Calculated properties

* Ti(CH3)Cl3 at Al-terminated TiAl(110) (γ phase) precovered by 19.0 Ti per nm², periodic surface cell of 1.37 square nanometres: rev-vdW-DF2 (remark: the surface itself rearranges; the layer rearranges into a lower form than its reference; an adsorbed state may be short-lived; it may split as it lands) d_max(Ti-Cl) within the adsorbate 2.75 Å